Computed values

IrPt4 (I4/m), Ga(Pt) defect, 6.25% Ga substitution
functional: rev-vdW-DF2
density of states within about 0.4 eV of the Fermi energy: 1.276 states/eV per atom

Mn3Sn (P6_3/mmc), Ga(Sn) defect, 1 of 6 replaced
functional: PBEsol
remark: doubtful
density of states within about 0.4 eV of the Fermi energy: 1.146 states/eV per atom
degree of spin polarisation around E_F: 30.94 %

CoCu2 (Fm-3m), Ru(Co) defect, 12.5% Ru substitution
functional: PBEsol
density of states within about 0.4 eV of the Fermi energy: 1.270 states/eV per atom
degree of spin polarisation around E_F: -67.65 %

Ni6GaSn (P-6m2)
functional: PBE
density of states within about 0.4 eV of the Fermi energy: 0.864 states/eV per atom

lautite (CuAsS) (Pnma)
functional: r2SCAN
density of states within about 0.4 eV of the Fermi energy: 0.071 states/eV per atom

BaCu3Ga4 (P4/mmm), Co(Cu) defect (8-fold site), 8.33% Co substitution
functional: vdW-DF-cx
density of states within about 0.4 eV of the Fermi energy: 0.457 states/eV per atom

Ta2TiMoS8 (Pmm2)
functional: optB88-vdW
density of states within about 0.4 eV of the Fermi energy: 0.611 states/eV per atom

Mg3Cu2As2Te (P4/mmm), neutral Cu(i) defect, 32-atom host supercell
functional: PBEsol
density of states within about 0.4 eV of the Fermi energy: 0.206 states/eV per atom

TaMoN2 (P3m1), neutral H(i) defect, 32-atom host supercell
functional: PBEsol
density of states within about 0.4 eV of the Fermi energy: 0.371 states/eV per atom

rock-salt hafnium(III) nitride, Zr(Hf) defect, 12.5% Zr substitution
functional: PBE
density of states within about 0.4 eV of the Fermi energy: 0.291 states/eV per atom

Ag3Sb (Pm-3m)
functional: PBE
density of states within about 0.4 eV of the Fermi energy: 0.302 states/eV per atom
ΔE_mix vs. Fm-3m Ag and Fm-3m Sb: -54.21 meV/atom

TaMoSSe3 (P3m1)
functional: SCAN
remark: doubtful
density of states within about 0.4 eV of the Fermi energy: 0.360 states/eV per atom

PdAu2Cu5 (P4/mmm), Hg(Au) defect (next to 12 Cu), 12.5% Hg substitution
functional: PBE
density of states within about 0.4 eV of the Fermi energy: 0.292 states/eV per atom

ordered Hf0.5Ti0.5SSe (P-3m1), neutral Ti(i) defect, 24-atom host supercell
functional: PBE+D3(BJ)
remark: doubtful: the average over energy may be far from the value at the Fermi level itself, and can even change the other way
density of states within about 0.4 eV of the Fermi energy: 0.438 states/eV per atom

CoNi3Si8 (Pm-3m), Fe(Ni) defect, 1 of 12 replaced
functional: PBEsol
remark: doubtful
density of states within about 0.4 eV of the Fermi energy: 0.167 states/eV per atom

Co3NiSi8 (Pm-3m), neutral Ni(Si) defect, 24-atom host supercell
functional: rSCAN
density of states within about 0.4 eV of the Fermi energy: 0.383 states/eV per atom

MoVS4 (P-6m2), As(S) defect (next to 3 Mo), 25% As substitution
functional: LDA
density of states within about 0.4 eV of the Fermi energy: 0.703 states/eV per atom

ordered Ge0.8Sn0.2 (Imm2)
functional: r2SCAN
density of states within about 0.4 eV of the Fermi energy: 0.035 states/eV per atom
maximum zone-centre phonon frequency ω_max of the modelled cell: 280.6 cm⁻¹

WVSe4 (P-6m2), neutral V-on-W antisite, 24-atom cell
functional: LDA
density of states within about 0.4 eV of the Fermi energy: 0.470 states/eV per atom
degree of spin polarisation around E_F: -12.31 %
total spin moment per cell: 3.058 μB
maximum site-projected spin moment: 0.851 μB

cubic vanadium(IV) carbide, Ti(V) defect, 25% Ti substitution
functional: PBE
density of states within about 0.4 eV of the Fermi energy: 0.469 states/eV per atom

TiVO4 (Pc)
functional: LDA
density of states within about 0.4 eV of the Fermi energy: 0.369 states/eV per atom
degree of spin polarisation around E_F: 76.21 %
maximum site-projected spin moment: 0.896 μB

tetragonal molybdenum(IV) oxide, neutral V(Mo) defect, 24-atom host supercell
functional: PBE
density of states within about 0.4 eV of the Fermi energy: 0.491 states/eV per atom
degree of spin polarisation around E_F: 24.35 %
total spin moment per cell: 7.731 μB
maximum site-projected spin moment: 1.617 μB

WTiO4 (P-42_1m), neutral V(W) defect, 24-atom host supercell
functional: optB88-vdW
density of states within about 0.4 eV of the Fermi energy: 0.223 states/eV per atom

rock-salt TiC (Fm-3m), N substituting for C, 1 in 27
functional: PBEsol
density of states within about 0.4 eV of the Fermi energy: 0.159 states/eV per atom

D03 Ti3Nb
functional: PBE
density of states within about 0.4 eV of the Fermi energy: 1.865 states/eV per atom
degree of spin polarisation around E_F: 7.43 %
maximum site-projected spin moment: 0.639 μB

FeB-type hafnium monosilicide, Nb(Hf) defect, 25% Nb substitution
functional: PBEsol
density of states within about 0.4 eV of the Fermi energy: 0.364 states/eV per atom

TiCoSi (P31m)
functional: r2SCAN
density of states within about 0.4 eV of the Fermi energy: 0.625 states/eV per atom

CoCu4 (C2/m), Ni substituting for Cu (next to 2 Co and 10 Cu), 12.5% Ni
functional: PBEsol
density of states within about 0.4 eV of the Fermi energy: 0.794 states/eV per atom
degree of spin polarisation around E_F: -53.02 %
total spin moment per cell: 3.191 μB
maximum site-projected spin moment: 1.488 μB

NaIn (Pm-3m)
functional: LDA
density of states within about 0.4 eV of the Fermi energy: 0.449 states/eV per atom
shear modulus (VRH average): 8.96 GPa
Young's modulus (Voigt–Reuss–Hill average): 24.50 GPa
Poisson's ratio ν_H in the Hill approximation: 0.367

CuIn2O4 (Fd-3m), neutral O(i) defect, 28-atom host supercell
functional: LDA
remark: doubtful
density of states within about 0.4 eV of the Fermi energy: 0.456 states/eV per atom
degree of spin polarisation around E_F: -36.40 %

beta-disilver telluride, neutral V(Ag) defect (10-fold site), 24-atom host supercell
functional: PBEsol
density of states within about 0.4 eV of the Fermi energy: 0.272 states/eV per atom

In2GaTe3 (P-3m1), Sn(In) defect, 25% Sn substitution
functional: PBEsol
density of states within about 0.4 eV of the Fermi energy: 0.410 states/eV per atom